Compound, Space group, Functional, Transverse speed of sound in a polycrystal [km/s], Elastic Debye temperature [K]
Fe3NiSbAs7, Pm, PET-OMat-S (machine-learned potential), 3.160, 412.8